Calculated properties

compound, space group, system, method, E_surf [J/m²]
ScInZnSe3, Cmcm, "(1 1 0) surface, t_film = 7.5 Å", HSE06, 0.4